First-principles data

Formula  Space group  System  Functional  Remark  Result
V_O filled by two H in amorphous Ga-Zn-O, Ga:Zn = 5:1  -  averaged across sites, E_F at the CBM, relative to half the O2 and half the H2 energies  HISS  a learned potential made the glass; not checked against measurements  defect formation energy E^f[X^q] for q = +2 5.26 eV; defect formation energy E^f[X^q] for q = 0 4.24 eV
2H-MoSe2  P63/mmc  N on Se's site  DD-RSH-CAM  may be too deep; this method missed its lab check  transition level ε(−/0) measured from the VBM 0.50 eV; transition level ε(−/0) measured down from the CBM 0.89 eV
the aqueous oxidation of the Si-Si bond of Si(SiH3)(SnH3)(OH)-SiH3 (a cluster model of SiGeSn) by H2O2  -  3 further explicit waters, etchant at 1 mol/L, one-step oxidation  ωB97M-V/C-PCM//B3LYP-D4  this method missed its lab check  Gibbs energy change ΔG for forming the prereaction complex from the separated reactants at 25 °C 30.4 kJ/mol; ΔG(separated reactants → product complex) at 25 °C -497.2 kJ/mol
the gas-phase addition MoOCl3 + NH3 → Mo(NH2)(OH)Cl3  -  -  PBE0-D3(BJ)//ωB97X-D3(BJ)  not checked against measurements  H(TS) − H(separated reactants) at 298 K on the doublet (S = 1/2) surface 86.6 kJ/mol